DFT results

Compound, Symmetry, Theory, Conduction-band effective mass [mₑ]
S2SbSc, "P1, #1", PBEsol, 0.52